Relaxed structures from a DFT study of Si on C's site at the C core of the basal 90° Shockley partial in SiC (P63mc)

They can include metastable forms and reference structures, such as a clean host or a free molecule. Learned potentials proposed many of the starting structures, and made any amorphous part.

The defect in the dipole's cell (C447Si449, charge +1, net moment 1 μB), relaxed in r2SCAN:
896
Lattice="19.5304 -20.1947 -1.4829 17.7455 20.1947 1.5496 0 0 12.3107" pbc="T T T"
Si 5.318 -2.266 -0.08
C 19.099 -17.969 -0.033
Si 20.892 -17.341 -0.032
C 15.688 -15.426 -0.015
C 20.98 -15.448 -0.01
Si 17.46 -14.801 -0.009
Si 22.769 -14.817 -0.002
C 17.499 -12.908 0.013
C 22.813 -12.914 0.022
Si 15.736 -12.278 0.014
Si 21.039 -12.281 0.021
Si 26.386 -12.303 0.045
C 10.43 -10.421 0.025
C 15.737 -10.399 0.033
C 21.051 -10.388 0.04
Si 13.964 -9.785 0.034
Si 19.272 -9.759 0.04
Si 24.618 -9.74 0.049
C 8.649 -7.961 0.01
Si 10.425 -7.376 0.044
C 31.812 -5.316 0.027
Si 6.92 -4.903 -0.003
Si 28.18 -4.573 0.036
C 6.979 -3.042 -0.027
C 33.735 -2.811 -0.007
C 28.17 -2.6 0.001
Si 31.966 -2.149 -0.023
C 26.399 -10.389 0.051
C 13.944 -7.906 0.052
C 19.251 -7.863 0.059
C 24.616 -7.826 0.064
C 29.973 -7.822 0.051
Si 15.699 -7.263 0.06
Si 21.023 -7.228 0.065
Si 26.399 -7.172 0.065
C 10.419 -5.527 0.071
C 15.649 -5.379 0.084
C 20.97 -5.338 0.086
C 26.384 -5.253 0.08
Si 12.145 -4.832 0.083
Si 17.397 -4.73 0.089
Si 22.739 -4.691 0.094
C 12.089 -2.94 0.125
C 17.284 -2.837 0.113
C 22.623 -2.798 0.124
Si 10.323 -2.435 0.149
Si 15.492 -2.223 0.122
Si 20.797 -2.187 0.117
Si 26.226 -2.074 0.131
C 15.269 -0.336 0.15
C 20.579 -0.304 0.137
Si 18.776 0.322 0.126
Si 13.454 0.28 0.199
Si 24.049 0.369 0.194
C 25.842 -0.22 0.3
C 9.865 -0.59 0.408
C 8.286 -0.563 1.112
C 29.621 -0.195 1.302
C 2.901 -0.316 1.428
Si 4.702 0.306 1.403
Si 31.41 0.385 1.424
C 4.918 2.197 1.444
Si 18.239 -17.331 1.508
C 23.649 -15.459 1.535
C 18.326 -15.441 1.527
Si 14.832 -14.779 1.528
Si 20.105 -14.808 1.532
C 14.857 -12.896 1.549
Si 7.769 -7.37 1.548
C 7.783 -5.515 1.538
C 4.424 -2.88 1.462
C 30.999 -2.758 1.529
Si 7.882 -2.406 1.461
Si 2.699 -2.216 1.462
Si 34.666 -2.185 1.526
Si 29.208 -2.05 1.5
C 34.877 -0.292 1.489
Si 36.676 0.334 1.503
C 31.585 2.274 1.498
Si 6.747 2.82 1.47
Si 33.358 2.881 1.511
Si 28.166 3.018 1.525
C 6.807 4.709 1.505
C 28.179 4.866 1.541
Si 29.948 5.447 1.539
C 12.206 9.78 1.549
Si 10.43 10.443 1.542
C 15.799 12.31 1.531
C 21.094 12.276 1.537
Si 17.582 12.93 1.529
Si 22.864 12.87 1.54
Si 12.242 12.977 1.528
C 22.896 14.745 1.52
C 17.643 14.824 1.508
Si 19.431 15.45 1.505
Si 14.098 15.486 1.504
C 19.552 17.35 1.474
Si 17.805 17.995 1.473
C 20.15 -12.91 1.555
C 25.483 -12.929 1.579
Si 13.092 -12.277 1.551
Si 18.381 -12.282 1.556
Si 23.707 -12.283 1.568
C 13.089 -10.411 1.568
C 18.389 -10.394 1.575
C 23.723 -10.381 1.583
Si 11.315 -9.816 1.568
Si 16.614 -9.767 1.576
Si 21.94 -9.749 1.583
Si 27.291 -9.739 1.593
C 11.306 -7.955 1.582
C 16.59 -7.877 1.595
C 21.928 -7.847 1.601
C 27.296 -7.813 1.6
Si 13.057 -7.306 1.593
Si 18.354 -7.243 1.601
Si 23.707 -7.205 1.606
Si 29.08 -7.166 1.589
C 13.023 -5.429 1.619
C 18.298 -5.356 1.623
C 23.666 -5.308 1.626
C 29.093 -5.233 1.576
Si 9.543 -4.932 1.605
Si 14.757 -4.757 1.626
Si 20.057 -4.713 1.63
Si 30.924 -4.658 1.563
Si 25.446 -4.643 1.63
C 10.501 2.082 1.637
C 15.94 2.201 1.644
C 21.25 2.229 1.644
C 26.43 2.388 1.638
Si 12.304 2.771 1.639
Si 17.705 2.838 1.636
Si 22.988 2.875 1.644
C 12.234 4.672 1.599
C 17.615 4.726 1.609
C 22.921 4.759 1.61
Si 8.622 5.3 1.56
Si 14.021 5.333 1.6
Si 19.38 5.364 1.606
Si 24.664 5.428 1.596
C 8.634 7.227 1.552
C 13.991 7.24 1.576
C 19.339 7.256 1.583
C 24.642 7.298 1.578
C 29.954 7.316 1.559
Si 12.204 7.868 1.567
Si 17.559 7.879 1.578
Si 22.868 7.889 1.58
Si 28.18 7.915 1.563
C 17.55 9.77 1.557
C 22.855 9.762 1.565
Si 15.776 10.408 1.551
Si 21.086 10.39 1.558
Si 26.398 10.37 1.568
C 9.554 -3.093 1.665
C 14.655 -2.862 1.656
C 19.938 -2.821 1.653
C 25.352 -2.744 1.668
Si 12.873 -2.266 1.674
Si 18.132 -2.202 1.653
Si 23.489 -2.156 1.667
C 12.569 -0.381 1.747
C 17.927 -0.317 1.666
C 23.221 -0.279 1.719
Si 16.118 0.309 1.678
Si 21.422 0.338 1.679
Si 10.696 0.184 1.861
Si 26.624 0.543 1.882
Si 7.47 0.219 2.768
Si 28.832 0.547 2.805
C 5.605 -0.358 2.886
C 19.097 -17.968 3.045
Si 20.889 -17.339 3.046
C 7.006 -2.983 3.008
Si 5.325 -2.259 2.986
C 32.236 -0.263 2.977
Si 2.051 0.326 2.971
Si 34.032 0.349 3.023
C 7.673 2.116 2.971
C 2.23 2.217 2.988
C 34.203 2.239 3.048
C 29.008 2.393 3.042
Si 4.037 2.841 2.987
Si 30.766 2.941 3.044
Si 5.918 5.358 3.04
C 14.975 14.841 3.046
C 20.284 14.804 3.05
Si 16.776 15.465 3.043
C 16.893 17.363 3.017
C 15.688 -15.426 3.063
C 20.978 -15.447 3.069
Si 17.46 -14.801 3.069
Si 22.766 -14.815 3.075
C 17.499 -12.908 3.091
C 22.811 -12.913 3.1
Si 15.736 -12.278 3.092
Si 21.037 -12.28 3.098
Si 26.387 -12.298 3.121
C 10.43 -10.422 3.103
C 15.737 -10.399 3.11
C 21.051 -10.387 3.117
C 26.399 -10.386 3.128
Si 13.964 -9.784 3.111
Si 19.271 -9.758 3.118
Si 24.618 -9.739 3.126
C 8.651 -7.961 3.09
C 13.944 -7.904 3.129
C 19.252 -7.863 3.137
C 24.616 -7.825 3.142
C 29.973 -7.822 3.128
Si 10.423 -7.366 3.118
Si 15.699 -7.262 3.137
Si 21.023 -7.228 3.143
Si 26.4 -7.172 3.143
C 10.415 -5.512 3.141
C 31.812 -5.316 3.105
Si 6.932 -4.863 3.055
Si 28.18 -4.573 3.113
C 33.735 -2.811 3.071
C 28.17 -2.6 3.078
Si 31.966 -2.15 3.055
Si 9.54 2.699 3.133
C 9.524 4.63 3.114
C 14.935 4.71 3.144
C 20.276 4.737 3.15
C 25.545 4.83 3.136
C 30.812 4.814 3.072
Si 11.32 5.301 3.129
Si 16.711 5.354 3.142
Si 22.031 5.379 3.145
Si 27.3 5.462 3.091
C 11.309 7.223 3.108
C 16.67 7.252 3.119
C 21.995 7.265 3.123
C 27.295 7.323 3.1
Si 9.53 7.873 3.092
Si 14.885 7.874 3.113
Si 20.219 7.881 3.119
Si 25.52 7.906 3.114
C 9.537 9.794 3.082
C 14.881 9.773 3.092
C 20.206 9.764 3.1
C 25.511 9.768 3.109
Si 13.105 10.419 3.086
Si 18.437 10.402 3.093
Si 23.737 10.378 3.102
C 13.126 12.33 3.069
C 18.455 12.298 3.072
C 23.738 12.252 3.084
Si 14.919 12.945 3.066
Si 20.23 12.913 3.072
Si 22.062 15.413 3.05
C 15.648 -5.377 3.16
C 20.97 -5.338 3.164
C 26.384 -5.253 3.158
Si 12.143 -4.826 3.16
Si 17.396 -4.729 3.166
Si 22.739 -4.691 3.171
C 12.085 -2.937 3.204
C 17.281 -2.836 3.188
C 22.623 -2.798 3.201
Si 10.324 -2.414 3.231
Si 15.487 -2.221 3.196
Si 20.798 -2.187 3.194
Si 26.226 -2.074 3.209
C 15.256 -0.335 3.22
C 20.581 -0.304 3.213
Si 18.778 0.323 3.202
C 13.244 2.17 3.188
C 18.607 2.215 3.179
C 23.867 2.259 3.19
Si 15.023 2.819 3.176
Si 20.36 2.851 3.177
Si 25.57 2.968 3.175
Si 13.428 0.278 3.261
Si 24.049 0.369 3.272
C 25.842 -0.22 3.378
C 9.892 -0.577 3.517
C 8.313 -0.56 4.168
C 29.62 -0.195 4.38
C 4.434 -2.876 4.536
Si 7.89 -2.396 4.527
Si 2.707 -2.215 4.535
C 2.923 -0.316 4.495
Si 4.744 0.3 4.451
Si 31.409 0.385 4.502
C 4.929 2.192 4.511
Si 6.765 2.787 4.515
C 17.995 19.892 4.527
Si 18.239 -17.331 4.586
C 23.651 -15.46 4.608
C 18.326 -15.44 4.606
Si 14.832 -14.778 4.606
Si 20.105 -14.807 4.611
C 14.857 -12.896 4.627
C 20.15 -12.91 4.633
C 25.483 -12.927 4.65
Si 13.091 -12.276 4.628
Si 18.381 -12.282 4.633
Si 23.707 -12.282 4.644
C 13.089 -10.41 4.645
Si 11.315 -9.813 4.644
Si 7.768 -7.358 4.62
C 7.781 -5.498 4.605
Si 30.924 -4.658 4.641
C 30.999 -2.758 4.607
Si 34.665 -2.185 4.605
Si 29.208 -2.05 4.577
C 34.874 -0.292 4.568
Si 36.673 0.335 4.582
C 31.585 2.274 4.576
Si 33.357 2.881 4.589
Si 28.166 3.018 4.603
C 6.813 4.691 4.57
C 28.179 4.866 4.618
Si 8.623 5.298 4.634
Si 29.948 5.447 4.616
C 8.634 7.227 4.63
C 29.954 7.316 4.637
Si 12.205 7.869 4.644
Si 28.18 7.915 4.641
C 12.206 9.78 4.627
C 17.549 9.77 4.635
C 22.855 9.763 4.643
Si 10.43 10.444 4.62
Si 15.776 10.408 4.628
Si 21.088 10.393 4.635
Si 26.399 10.37 4.647
C 15.799 12.31 4.608
C 21.098 12.281 4.614
Si 17.582 12.93 4.607
Si 22.87 12.88 4.617
Si 12.242 12.977 4.606
C 17.642 14.824 4.586
C 22.906 14.759 4.596
Si 19.429 15.449 4.584
Si 14.098 15.486 4.581
C 19.548 17.348 4.556
Si 17.803 17.995 4.553
C 18.389 -10.393 4.652
C 23.723 -10.381 4.661
Si 16.614 -9.767 4.653
Si 21.94 -9.749 4.66
Si 27.291 -9.738 4.671
C 11.305 -7.95 4.655
C 16.591 -7.877 4.672
C 21.928 -7.847 4.679
C 27.296 -7.813 4.678
Si 13.058 -7.304 4.669
Si 18.354 -7.243 4.678
Si 23.707 -7.205 4.684
Si 29.08 -7.166 4.666
C 13.023 -5.428 4.694
C 18.298 -5.356 4.7
C 23.666 -5.308 4.704
C 29.093 -5.233 4.654
Si 9.545 -4.924 4.681
Si 14.758 -4.756 4.703
Si 20.057 -4.713 4.706
Si 25.446 -4.643 4.708
C 9.559 -3.089 4.743
C 14.657 -2.862 4.732
C 19.938 -2.821 4.73
C 25.352 -2.744 4.745
Si 18.133 -2.202 4.727
Si 23.489 -2.156 4.745
C 17.928 -0.317 4.739
Si 16.119 0.309 4.746
C 10.51 2.088 4.715
C 15.941 2.202 4.719
C 21.25 2.229 4.722
C 26.43 2.388 4.716
Si 12.309 2.774 4.715
Si 17.705 2.838 4.713
Si 22.988 2.875 4.722
C 12.237 4.674 4.676
C 17.615 4.726 4.686
C 22.921 4.759 4.688
Si 14.023 5.334 4.677
Si 19.381 5.364 4.684
Si 24.664 5.428 4.674
C 13.991 7.241 4.654
C 19.339 7.257 4.661
C 24.642 7.298 4.656
Si 17.559 7.879 4.655
Si 22.868 7.89 4.658
Si 12.876 -2.265 4.75
C 12.583 -0.379 4.827
C 23.221 -0.279 4.797
Si 21.422 0.338 4.757
Si 10.717 0.191 4.949
Si 26.624 0.543 4.96
Si 7.485 0.223 5.787
Si 28.832 0.547 5.883
C 5.618 -0.356 5.958
Si 2.061 0.326 6.038
C 7.679 2.12 6.039
C 19.1 -17.969 6.122
Si 20.893 -17.34 6.122
C 15.688 -15.426 6.141
C 20.98 -15.447 6.146
Si 17.46 -14.801 6.147
Si 6.935 -4.858 6.128
C 7.014 -2.978 6.083
C 33.734 -2.811 6.15
Si 5.332 -2.256 6.06
Si 31.965 -2.149 6.133
C 32.235 -0.263 6.055
Si 34.031 0.349 6.101
C 2.233 2.217 6.061
C 34.202 2.239 6.127
C 29.008 2.393 6.12
Si 4.041 2.84 6.053
Si 30.766 2.942 6.122
C 30.812 4.814 6.15
Si 5.919 5.36 6.103
C 13.126 12.33 6.147
C 18.456 12.299 6.149
Si 14.919 12.945 6.144
Si 20.232 12.915 6.149
C 14.974 14.841 6.124
C 20.288 14.806 6.127
Si 22.067 15.418 6.125
Si 16.775 15.464 6.121
C 16.892 17.363 6.096
Si 22.77 -14.817 6.152
C 17.499 -12.908 6.169
C 22.813 -12.914 6.177
Si 15.736 -12.278 6.169
Si 21.038 -12.281 6.176
Si 26.386 -12.301 6.198
C 10.429 -10.421 6.179
C 15.737 -10.399 6.188
C 21.051 -10.388 6.195
C 26.399 -10.388 6.206
Si 13.965 -9.785 6.187
Si 19.272 -9.759 6.195
Si 24.618 -9.74 6.204
C 8.651 -7.959 6.162
C 13.945 -7.906 6.204
C 19.251 -7.863 6.215
C 24.616 -7.826 6.219
C 29.973 -7.822 6.206
Si 10.424 -7.365 6.193
Si 15.7 -7.263 6.213
Si 21.023 -7.228 6.22
Si 26.399 -7.172 6.221
C 10.416 -5.512 6.216
C 15.65 -5.379 6.236
C 20.97 -5.338 6.241
C 26.384 -5.253 6.235
C 31.812 -5.316 6.183
Si 12.145 -4.827 6.236
Si 17.398 -4.73 6.242
Si 22.739 -4.691 6.249
Si 28.18 -4.573 6.191
C 28.169 -2.6 6.156
Si 9.549 2.702 6.206
C 9.527 4.632 6.191
C 14.938 4.712 6.222
C 20.276 4.736 6.227
C 25.545 4.829 6.214
Si 11.322 5.304 6.205
Si 16.713 5.355 6.22
Si 22.031 5.379 6.223
Si 27.3 5.462 6.168
C 11.31 7.224 6.185
C 16.671 7.252 6.197
C 21.995 7.265 6.2
C 27.294 7.322 6.178
Si 9.531 7.875 6.169
Si 14.886 7.875 6.19
Si 20.219 7.881 6.197
Si 25.519 7.907 6.191
C 9.537 9.794 6.159
C 14.882 9.773 6.17
C 20.206 9.766 6.177
C 25.51 9.768 6.186
Si 13.105 10.419 6.163
Si 18.437 10.402 6.17
Si 23.738 10.38 6.179
C 23.74 12.256 6.161
C 12.091 -2.938 6.28
C 17.286 -2.837 6.264
C 22.623 -2.798 6.279
Si 10.329 -2.414 6.305
Si 15.496 -2.222 6.27
Si 20.797 -2.187 6.272
Si 26.226 -2.074 6.287
C 15.276 -0.335 6.291
C 20.579 -0.304 6.291
Si 13.463 0.279 6.324
Si 18.776 0.322 6.278
Si 24.048 0.369 6.35
C 13.252 2.172 6.264
C 18.606 2.214 6.256
C 23.867 2.259 6.267
Si 15.027 2.822 6.253
Si 20.359 2.85 6.255
Si 25.57 2.968 6.252
C 25.842 -0.22 6.456
C 9.895 -0.569 6.599
C 8.331 -0.559 7.201
C 29.62 -0.195 7.458
Si 4.735 0.306 7.509
C 4.437 -2.875 7.612
Si 7.897 -2.395 7.608
Si 2.708 -2.215 7.611
C 2.922 -0.316 7.569
C 34.877 -0.291 7.645
Si 31.409 0.385 7.58
C 4.931 2.197 7.583
Si 6.756 2.829 7.565
C 6.81 4.716 7.635
C 19.552 17.349 7.631
Si 17.806 17.995 7.629
C 18.001 19.892 7.601
Si 18.24 -17.331 7.663
C 23.654 -15.463 7.687
C 18.327 -15.44 7.683
Si 14.832 -14.778 7.683
Si 20.106 -14.808 7.688
C 14.857 -12.896 7.705
C 20.15 -12.911 7.711
C 25.485 -12.932 7.73
Si 13.092 -12.277 7.706
Si 18.381 -12.282 7.711
Si 23.708 -12.284 7.722
C 13.09 -10.41 7.723
C 18.389 -10.394 7.73
C 23.724 -10.382 7.738
Si 11.315 -9.816 7.72
Si 16.614 -9.767 7.731
Si 21.941 -9.75 7.738
Si 27.291 -9.739 7.749
C 11.306 -7.954 7.729
C 16.59 -7.877 7.75
Si 7.77 -7.364 7.694
Si 13.06 -7.308 7.744
Si 29.08 -7.166 7.744
C 7.786 -5.507 7.676
C 29.093 -5.233 7.732
Si 30.924 -4.658 7.719
C 30.998 -2.758 7.685
Si 34.667 -2.185 7.682
Si 29.208 -2.05 7.655
Si 36.677 0.335 7.657
C 31.585 2.274 7.653
Si 33.357 2.881 7.667
Si 28.166 3.018 7.68
C 28.178 4.866 7.696
Si 8.625 5.305 7.708
Si 29.948 5.447 7.694
C 8.635 7.23 7.707
C 13.992 7.242 7.732
C 19.339 7.257 7.738
C 24.642 7.298 7.734
C 29.954 7.317 7.714
Si 12.205 7.87 7.722
Si 17.559 7.88 7.733
Si 22.868 7.89 7.735
Si 28.18 7.915 7.718
C 12.206 9.781 7.704
C 17.55 9.771 7.713
C 22.856 9.763 7.72
Si 10.43 10.444 7.697
Si 15.776 10.408 7.706
Si 21.088 10.394 7.713
Si 26.399 10.372 7.722
C 15.799 12.31 7.686
C 21.099 12.282 7.692
Si 17.583 12.931 7.684
Si 22.871 12.882 7.694
Si 12.242 12.977 7.683
C 17.643 14.824 7.663
C 22.909 14.762 7.672
Si 19.432 15.45 7.66
Si 14.097 15.486 7.659
C 21.928 -7.847 7.756
C 27.296 -7.814 7.756
Si 18.354 -7.244 7.756
Si 23.707 -7.205 7.762
C 13.029 -5.435 7.767
C 18.298 -5.356 7.778
C 23.666 -5.308 7.782
Si 9.548 -4.929 7.756
Si 14.763 -4.76 7.778
Si 20.057 -4.713 7.785
Si 25.446 -4.643 7.785
C 9.566 -3.09 7.819
C 14.669 -2.866 7.806
C 19.938 -2.821 7.808
C 25.352 -2.745 7.823
Si 12.894 -2.272 7.821
Si 18.133 -2.203 7.806
Si 23.489 -2.156 7.823
C 17.927 -0.318 7.819
Si 16.12 0.308 7.826
Si 21.421 0.338 7.835
C 10.524 2.086 7.79
C 15.94 2.201 7.799
C 21.249 2.229 7.799
C 26.43 2.388 7.793
Si 12.318 2.78 7.79
Si 17.705 2.837 7.791
Si 22.988 2.875 7.8
C 12.24 4.678 7.753
C 17.615 4.726 7.764
C 22.921 4.759 7.765
Si 14.026 5.337 7.754
Si 19.381 5.364 7.761
Si 24.663 5.428 7.751
C 12.635 -0.382 7.877
C 23.22 -0.279 7.875
Si 10.811 0.193 7.989
Si 26.623 0.543 8.037
Si 7.39 0.356 8.698
C 5.605 -0.352 9.03
Si 28.832 0.547 8.961
C 7.004 -3.01 9.146
Si 5.335 -2.261 9.137
C 32.236 -0.263 9.132
Si 2.062 0.325 9.117
C 2.237 2.216 9.139
C 7.665 2.192 9.091
Si 4.044 2.838 9.133
C 19.1 -17.969 9.199
Si 20.894 -17.341 9.2
C 15.688 -15.426 9.219
C 20.981 -15.448 9.223
Si 17.46 -14.801 9.225
Si 22.77 -14.818 9.23
C 17.499 -12.908 9.246
Si 15.736 -12.278 9.247
C 8.65 -7.959 9.241
Si 6.93 -4.886 9.194
C 33.735 -2.811 9.227
C 28.169 -2.6 9.234
Si 31.966 -2.149 9.21
Si 34.032 0.349 9.178
C 34.203 2.239 9.204
C 29.008 2.393 9.197
Si 30.766 2.942 9.2
C 30.812 4.814 9.227
Si 5.922 5.354 9.186
Si 27.3 5.463 9.246
Si 9.531 7.875 9.247
C 9.537 9.794 9.237
C 14.882 9.774 9.248
Si 13.105 10.419 9.241
Si 18.437 10.402 9.248
C 13.126 12.33 9.225
C 18.457 12.299 9.227
C 23.74 12.255 9.238
Si 14.919 12.945 9.221
Si 20.232 12.915 9.226
C 14.975 14.841 9.202
C 20.288 14.806 9.204
Si 22.067 15.417 9.201
Si 16.776 15.465 9.198
C 16.894 17.363 9.173
C 22.813 -12.915 9.255
Si 21.039 -12.282 9.254
Si 26.387 -12.303 9.277
C 10.43 -10.421 9.257
C 15.737 -10.399 9.265
C 21.052 -10.388 9.272
C 26.399 -10.389 9.284
Si 13.964 -9.785 9.266
Si 19.272 -9.759 9.273
Si 24.618 -9.741 9.282
C 13.944 -7.905 9.284
C 19.251 -7.863 9.292
C 24.616 -7.826 9.297
C 29.973 -7.822 9.284
Si 10.426 -7.374 9.267
Si 15.699 -7.264 9.292
Si 21.023 -7.229 9.298
Si 26.399 -7.173 9.299
C 10.424 -5.526 9.286
C 15.649 -5.379 9.315
C 20.97 -5.338 9.319
C 26.384 -5.253 9.313
C 31.812 -5.316 9.26
Si 12.158 -4.841 9.311
Si 17.398 -4.73 9.321
Si 22.739 -4.691 9.327
Si 28.179 -4.573 9.269
C 17.285 -2.837 9.344
C 13.248 2.17 9.345
C 18.606 2.214 9.335
C 23.867 2.259 9.345
Si 9.553 2.714 9.271
Si 15.027 2.82 9.333
Si 20.359 2.85 9.333
Si 25.57 2.968 9.33
C 9.529 4.638 9.265
C 14.936 4.711 9.3
C 20.276 4.736 9.305
C 25.545 4.83 9.291
Si 11.324 5.307 9.282
Si 16.712 5.354 9.298
Si 22.031 5.379 9.3
C 11.311 7.226 9.262
C 16.671 7.252 9.275
C 21.995 7.265 9.277
C 27.295 7.323 9.255
Si 14.886 7.875 9.268
Si 20.219 7.881 9.274
Si 25.519 7.907 9.268
C 20.206 9.765 9.254
C 25.511 9.769 9.262
Si 23.737 10.379 9.256
C 12.12 -2.961 9.353
C 22.622 -2.798 9.357
Si 10.369 -2.446 9.373
Si 15.494 -2.225 9.351
Si 20.797 -2.187 9.35
Si 26.226 -2.074 9.365
C 15.271 -0.337 9.377
C 20.579 -0.304 9.369
Si 13.458 0.278 9.409
Si 18.776 0.322 9.358
Si 24.048 0.369 9.427
C 25.842 -0.22 9.533
C 10.148 -0.587 9.566
Si 8.479 -0.507 10.383
C 29.621 -0.195 10.535
C 2.924 -0.317 10.647
Si 4.738 0.305 10.609
Si 18.24 -17.332 10.74
C 4.439 -2.873 10.691
Si 7.859 -2.601 10.743
Si 2.708 -2.215 10.689
Si 29.208 -2.05 10.733
C 34.877 -0.291 10.722
Si 36.677 0.334 10.734
Si 31.41 0.386 10.657
C 4.931 2.191 10.666
C 31.585 2.274 10.731
Si 6.756 2.802 10.672
Si 33.358 2.881 10.745
C 6.814 4.697 10.724
C 17.643 14.824 10.741
C 22.903 14.754 10.75
Si 19.432 15.45 10.737
Si 14.098 15.486 10.737
C 19.554 17.35 10.708
Si 17.807 17.995 10.706
C 18.003 19.892 10.678
C 23.653 -15.463 10.765
C 18.327 -15.441 10.76
Si 14.832 -14.779 10.761
Si 20.106 -14.809 10.765
C 14.857 -12.896 10.782
C 20.15 -12.911 10.788
C 25.485 -12.933 10.809
Si 13.092 -12.277 10.784
Si 18.381 -12.282 10.789
Si 23.708 -12.285 10.8
C 13.089 -10.41 10.801
C 18.389 -10.394 10.808
C 23.724 -10.383 10.816
Si 11.315 -9.815 10.8
Si 16.614 -9.767 10.809
Si 21.941 -9.75 10.816
Si 27.291 -9.74 10.826
C 11.304 -7.953 10.811
C 16.59 -7.877 10.828
C 21.928 -7.848 10.834
C 27.296 -7.814 10.834
Si 7.767 -7.367 10.775
Si 13.058 -7.309 10.826
Si 18.354 -7.244 10.834
Si 23.707 -7.206 10.839
Si 29.08 -7.166 10.822
C 7.782 -5.504 10.763
C 29.093 -5.233 10.809
Si 9.565 -4.964 10.834
Si 30.924 -4.658 10.796
C 30.999 -2.758 10.763
Si 34.667 -2.185 10.759
Si 28.166 3.018 10.758
C 12.237 4.678 10.832
C 17.615 4.726 10.842
C 22.921 4.759 10.843
C 28.178 4.866 10.774
Si 8.625 5.299 10.789
Si 14.025 5.336 10.833
Si 19.38 5.364 10.839
Si 24.664 5.428 10.829
Si 29.948 5.448 10.772
C 8.635 7.227 10.785
C 13.992 7.242 10.81
C 19.339 7.256 10.816
C 24.642 7.298 10.811
C 29.954 7.317 10.792
Si 12.205 7.869 10.8
Si 17.559 7.879 10.811
Si 22.868 7.89 10.813
Si 28.18 7.915 10.796
C 12.206 9.781 10.782
C 17.55 9.771 10.79
C 22.855 9.763 10.797
Si 10.43 10.444 10.775
Si 15.776 10.408 10.784
Si 21.087 10.392 10.791
Si 26.398 10.371 10.8
C 15.799 12.31 10.764
C 21.097 12.279 10.77
Si 17.583 12.931 10.762
Si 22.868 12.875 10.772
Si 12.242 12.977 10.761
C 13.026 -5.435 10.853
C 18.298 -5.356 10.856
C 23.666 -5.308 10.859
Si 14.761 -4.76 10.86
Si 20.057 -4.713 10.863
Si 25.446 -4.643 10.863
C 9.595 -3.138 10.889
C 14.666 -2.866 10.891
C 19.938 -2.821 10.886
C 25.352 -2.745 10.901
Si 12.889 -2.279 10.907
Si 18.132 -2.203 10.886
Si 23.489 -2.156 10.901
C 17.926 -0.317 10.899
Si 16.118 0.308 10.91
Si 21.421 0.338 10.913
C 10.506 2.09 10.872
C 15.94 2.201 10.877
C 21.249 2.229 10.877
C 26.43 2.388 10.871
Si 12.314 2.782 10.872
Si 17.705 2.837 10.869
Si 22.988 2.875 10.877
C 12.629 -0.386 10.993
C 23.22 -0.279 10.952
Si 10.805 0.213 11.088
Si 26.624 0.543 11.115
Si 28.832 0.547 12.039
C 5.546 -0.353 12.155
C 32.236 -0.263 12.21
Si 2.06 0.324 12.197
Si 7.311 0.326 12.17
C 2.235 2.215 12.218
C 7.64 2.175 12.242
Si 4.042 2.838 12.217
C 16.894 17.363 12.25
Si 34.032 0.349 12.255
C 34.204 2.239 12.281
C 29.008 2.393 12.275
Si 30.766 2.942 12.277
C 9.523 4.632 12.346
C 30.812 4.814 12.305
Si 5.922 5.352 12.269
Si 27.3 5.462 12.324
C 11.309 7.223 12.34
C 27.295 7.323 12.333
Si 9.53 7.874 12.325
Si 14.885 7.874 12.346
Si 25.52 7.906 12.346
C 9.537 9.793 12.315
C 14.882 9.773 12.326
C 20.206 9.764 12.332
C 25.511 9.767 12.341
Si 13.105 10.419 12.319
Si 18.437 10.402 12.326
Si 23.737 10.377 12.334
C 13.126 12.33 12.302
C 18.456 12.299 12.304
C 23.738 12.252 12.316
Si 14.919 12.945 12.299
Si 20.231 12.914 12.304
C 14.975 14.841 12.279
C 20.288 14.807 12.282
Si 22.068 15.414 12.281
Si 16.776 15.465 12.276
C 13.246 2.17 12.424
C 18.606 2.214 12.413
C 23.867 2.259 12.422
Si 9.536 2.704 12.374
Si 15.025 2.82 12.411
Si 20.359 2.851 12.411
Si 25.57 2.968 12.408
C 14.935 4.711 12.378
C 20.276 4.736 12.383
C 25.545 4.83 12.369
Si 11.319 5.303 12.362
Si 16.712 5.354 12.376
Si 22.031 5.379 12.378
C 16.671 7.252 12.353
C 21.995 7.265 12.355
Si 20.219 7.88 12.352
C 18.001 19.892 13.756
